When an Al atom (bonded to 3 O at 1.73 to 1.87 Å and 1 Al at 2.58 Å; 1.2 Å from the defect's centre; 3.8 Å into the amorphous Al2O3 from the interface) at an O vacancy (charge 0; 4.4 Å into the amorphous Al2O3 from the interface) in a stack of a-Al$_{2}$O$_{3}$-coated a-SiO$_{2}$ is calculated with r2SCAN ΔSCF on HSE06 geometries (remark: atoms' shifts narrowly missed their lab check; one small model of the interface; includes a wider rearrangement of the stack; atoms move off their sites; the frozen core made Al's shifts 12% off in test molecules), the defect-induced shift in the Al 2p binding energy of the same atom is -0.39 eV.
We ran transition-state theory on ωB97M-V//r2SCAN+rVV10 on the reaction O-H* + Ru(EtCp)2 → O-Ru(EtCp)* + EtCpH (Ru(EtCp)2 = bis(ethylcyclopentadienyl)ruthenium) at a full inhibitor layer of butylphosphonic acid (bound by BuPO3H2 + OH* → PC4H10O3* + H2O; 0.7 per nm²) on methylated amorphous SiO2 (a model of SiOCH), with 2.8 Si-CH3 and 1.4 OH per nm² (1.45 nm² cell, gas at 10 Pa) (remark: not checked against measurements; one patch of a glass that a learned potential made; the slab may have a lower form; with estimated vibrations) and found that its base-10 logarithm of the per-site net rate in s⁻¹ at 150 °C, assuming no competing reactions is -24.8, its base-10 logarithm of the per-site net rate in s⁻¹ at 250 °C, assuming no competing reactions is -20.1 and its base-10 logarithm of the per-site net rate in s⁻¹ at 350 °C, assuming no competing reactions is -17.0.
We ran DD-PBE0 on N_O in low-density a-InGaZnO$_{4}$ (4.75 g/cm³) (at an O site originally bonded to Ga at 1.84 Å, Ga at 2.02 Å, In at 2.25 Å, Zn at 2.35 Å, Fermi level at the conduction band minimum, against ½N2 and ½O2) (remark: a learned potential made the glass; not checked against measurements, and a related check on crystals missed; a single hole may be bound too weakly; one site in one model) and found that its defect formation energy E^f[X^q] for q = 0 is 4.72 eV.
When tricarbonyl(trimethylenemethane)ruthenium adsorbed on a full inhibitor layer of bis(dimethylamino)dimethylsilane (bound by SiMe2(NMe2)2 + H* → SiC4H12N* + C2H7N; 1.7 per nm²) on amorphous HfO2 with 6.7 OH per nm² (1.19 nm² cell) is calculated with transition-state theory on ωB97M-V//r2SCAN+rVV10 (remark: not checked against measurements; one patch of a glass that a learned potential made; with estimated vibrations), the log10 of the molecular desorption rate constant in s⁻¹ at 150 °C is 11.3 and the log10 of the molecular desorption rate constant in s⁻¹ at 250 °C is 12.5.
When B-doped 4H-SiC (P6₃mc, 1.3×10²¹ cm⁻³, 2.78% of Si sites substituted) (periodic array of neutral dopants, site beside 4 C (hexagonal), at the undoped r2SCAN lattice, site symmetry 3m, no spin-orbit coupling) is calculated with TASK on r2SCAN geometries (remark: the same calculation in HSE06 missed its lab check; another form is close in energy, and other methods may prefer it), the optical (conductivity) effective mass of holes is 1.00 m_e and the bare free-carrier plasmon energy is 1.36 eV.
We ran r2SCAN + Boltzmann transport on Ru$_{2}$B$_{3}$ (ruthenium boride) [P6$_{3}$/mmc, hexagonal] (remark: this method missed its lab check) and found that its electrical resistivity due to phonon scattering at 373 K, current along a is 5.86 μΩ·cm, its electron-phonon resistivity at 373 K along [001] is 11.6 μΩ·cm and its ρ$_{ph}$,avg at 373 K (average over directions) is 7.02 μΩ·cm.
We ran r2SCAN ΔSCF on r2SCAN+rVV10 geometries on a Hf atom (bonded to 2 Cl and 10 C) of gaseous dichlorobis(cyclopentadienyl)hafnium (HfCp2Cl2) (isolated molecule) (remark: its lab check passed, but lacked some of these elements; less sure for a transition metal in a compound) and found that its Hf 4f7/2 core-level shift with respect to Hf bound to 4 Cl atoms in gaseous HfCl$_{4}$ is -2.06 eV, its Hf 4f7/2 XPS shift due to initial-state effects, relative to Hf with 4 bonded Cl neighbors in HfCl$_{4}$ vapor is -1.47 eV and its core-hole screening part of the Hf 4f7/2 CLS relative to Hf coordinated to 4 Cl in an isolated HfCl$_{4}$ molecule is -0.59 eV.
When wurtzite GaN with 8.33% Ca and 8.33% Ti on the cation sublattice (stress-free, one quasi-random Ga40Ca4Ti4N48 cell, lowest unconstrained path found for polarization reversal in 48 formula units) is calculated with LDA (remark: not checked against measurements), the ferroelectric switching energy barrier is 90.9 meV per formula unit.
We ran LDA on a rutile TiO$_{2}$ supercell (8 formula units) with 1 Zr substituting for Ti ((110) film clamped to the lattice of MoO2, space group Cm, the ideal rutile cell's axes a ≤ b) (remark: not checked against measurements; for one orientation of the dopants) and found that its cell parameter a is 4.743 Å, its b lattice parameter is 4.743 Å, its lattice constant c is 2.758 Å, its V$_{cell}$/Z is 30.99 Å^3 and its max. cell-angle deviation from 90° is 2.3 degrees.
When monoclinic (P21/c) Hf0.5Zr0.5O2 with Sr on 3.12% of the cation sites and compensating vacancies on 1.56% of the O sites (clamped to the polar phase's (001) plane at -1% biaxial strain, in its own lowest orientation, one quasi-random Zr16Hf15SrO63 cell) is calculated with r2SCAN+rVV10, the density is 7.929 g/cm³ and the effective polar phonon frequency ω$_{eff}$ is 352 cm⁻¹.
We ran r2SCAN ΔSCF on r2SCAN+rVV10 geometries on an F atom (bonded to 3 Cu of the surface; one of 2 alike) of reacted XeF2 (split into Xe (with no bond to the surface) and 2 × F (on Cu)) on clean Cu(111) (coverage 1.14 per nm²) (remark: not checked against measurements; other products may be lower) and found that its F 1s core-level shift (CLS) from F bound to Xe in gas-phase XeF$_{2}$ after conversion to the vacuum scale by adding the adsorbate-free surface's work function is -3.43 eV, its initial-state contribution to the F 1s core-level shift relative to F bonded to Xe in gas-phase XeF$_{2}$, with the work function of the adsorbate-free surface added is -0.39 eV and its final-state contribution to the F 1s core-level shift relative to F bonded to Xe in gas-phase XeF$_{2}$, with the work function of the adsorbate-free surface added is -3.04 eV.
When anatase TiO2 with 1 Y for Ti and 1 interstitial H in 16 formula units (lowest arrangement found, stress-free, space group Pm) is calculated with r2SCAN+rVV10 (remark: not checked against measurements), the average Ti–ligand bond length is 1.944 Å, the minimum bond length around Ti is 1.825 Å, the effective CN of Ti atoms is 5.8, the greatest distance of any Ti atom from its ideal site is 0.17 Å, the average Y–ligand bond length is 2.179 Å and the minimum bond length around Y is 2.118 Å.